Simulation summary

| Crystal | Space group | Functional | Reflectivity at 58.4 nm (TDDFT) [%] | Reflectivity at 30.4 nm (TDDFT) [%] | TD-DFT optical penetration depth δ$_p$ at λ = 58.4 nm [nm] | TD-DFT optical penetration depth δ$_p$ at λ = 30.4 nm [nm] |
|---|---|---|---|---|---|---|
| germanium monoarsenide (GeAs) | P3m1, trigonal | DFT-LDA | 4.2 | 0.12 | 65.5 | 63.7 |
| MnCrGeO$_6$ | P4$_2$nm, tetragonal | DFT (r2SCAN) | 16.3 | 1.08 | 5.5 | 16.6 |